crystal; symmetry; case; functional; remark; highest Γ-point phonon frequency [1/cm]
FeNi2Ge (iron nickel germanide); #225; -; HSEsol; without LO-TO splitting; 242
MnSnN2 (manganese tin nitride); #122; -; r2SCAN meta-GGA; "not the ground state; without LO-TO splitting"; 635
YTaAs; I4/mmm; +2.25% biaxial strain in the (001) plane, other dimensions held; PET-OMAD-S (machine-learned potential); without LO-TO splitting; 198
In2Al3As3Bi2; #44; -; r2SCAN meta-GGA; without LO-TO splitting; 341
SrMgZn4 intermetallic; #191; -; DFT (PBEsol); without LO-TO splitting; 235
Cu2MgGeTe4; #121; -; r2SCAN meta-GGA; without LO-TO splitting; 262
Ba2InPO6; #225; biaxially strained by +0.75% in the (001) plane; DFT (PBEsol); without LO-TO splitting; 729
tetragonal PbO; -; -; rVV10; without LO-TO splitting; 386
AuO (gold oxide); #131; -; MACE-MPA-0 (machine-learned potential); without LO-TO splitting; 453
Cs2NaNbSe4; I-42m; -; AM05; without LO-TO splitting; 311
ZrAu3 intermetallic; #194; -; DFT (PBEsol); without LO-TO splitting; 176
InAl3P2As2; #115; +2% [110] uniaxial strain; DFT (PBEsol); without LO-TO splitting; 412
α-Mg3Sb2; -; +1.5% [0001] uniaxial strain; r2SCAN meta-GGA; without LO-TO splitting; 248
Mg4TaNbN6 (magnesium tantalum niobium nitride); #8; biaxially strained by +0.8% in the (100) plane; r2SCAN meta-GGA; without LO-TO splitting; 848
YLuAgO2; I4mm; -; r2SCAN meta-GGA; without LO-TO splitting; 542
ScHOSe; #11; -; MACE-MPA-0 (machine-learned potential); without LO-TO splitting; 3294